Computed values

rev-vdW-DF2//r²SCAN+rVV10 predicts that (cyclopentadienyl)tris(dimethylamido)hafnium adsorbed on a full inhibitor layer of butylamine (bound by BuNH2 → C4H10N* + ½ H2; 6.1 per nm²), less one molecule per cell, on W(110) (clean surface) (1.48 nm² cell) (remark: not checked against measurements) has an E_ads of the molecule (negative = bound) of -0.63 eV. PBEsol on rescaled r²SCAN geometries predicts that a freestanding (111) thin film (t = 1.76 nm) of cubic metallic rhodium (space group #225) (8 atomic layers, with 8 O atoms/nm² adsorbed in an ordered layer on the top face, 300 K, current along [1-21]) (remark: not checked against measurements; functionals differ widely on its moments) has a ballistic conductance per unit width at E − EF = -0.2 eV of 37.0 G₀/nm, a ballistic conductance per unit width at E − EF = -0.1 eV of 36.4 G₀/nm, a ballistic conductance per unit width at E − EF = +0.1 eV of 35.3 G₀/nm and a ballistic conductance per unit width at E − EF = +0.2 eV of 34.0 G₀/nm.